Calculated properties

According to GGA-PBEsol, NaRhSe2 [R3m, #160] (with the lattice vectors of AgRhSe2) has a calculated band gap of 0.64 eV.
At the GFN1-xTB (tight binding) level, ordered InP0.5As0.5 [P3m1, #156] shows a lowest optical phonon at the zone centre (negative if imaginary) of 20.34 cm⁻¹.
According to MACE-MPA-0 (machine-learned potential), TlSbTeO6 [P312, #149] (-1% biaxial strain parallel to (0001)) has a volume of 17.1 Å³ per atom.
According to GGA-PBEsol, ordered Hf0.25Zr0.75O2 [P1, #1] has a hole mass (harmonic mean over directions) of 1.921 m_e, a shear modulus (Hill average) of 106.5 GPa, a Young's modulus (Hill average) of 273.7 GPa, a highest zone-centre vibration of the computed cell of 715.2 cm⁻¹, an energy of mixing from HfO2 and ZrO2 in the Pca21 structure of 0.150 meV/atom and a Poisson's ratio (Hill average) of 0.285.